Computed values

Cs2NaPuF6 in Fm-3m was studied in r2SCAN+U, where its magnitude of the Na quadrupole coupling constant equals 0.285 MHz, its highest NQR transition frequency for Na equals 0.142 MHz, its main component Vzz of the EFG tensor at F equals 1.51 ×10²¹ V/m² and its F quadrupolar asymmetry parameter ηQ equals 0.05.